Crystal, System, Method, Remark, Result
"SiH3Cl* → SiH3* + Cl* on CoSi2(111), Si-terminated, 1.8 PF3 nm⁻² precoverage", periodic surface cell of 1.12 square nanometres, RPBE//rev-vdW-DF2, not checked against measurements, ΔE of reaction with adsorbates at infinite separation -0.38 eV
"SiH2I2(ads) → SiHI2(ads) + H(ads) on Si-terminated tetragonal MoSi2(112), (CH3)3CN-precovered at 2.4 nm⁻²", periodic surface cell of 1.65 square nanometres, rev-vdW-DF2, "this method missed its lab check on clean surfaces' barriers; the barrier may be too low, as DFT didn't follow the whole path", "ETS − EIS, with the adsorbed reactant as initial state 0.54 eV; reverse barrier height, Eb,rev, from products at infinite separation on the surface 1.55 eV; apparent activation energy relative to the gas-phase reactant 0.12 eV"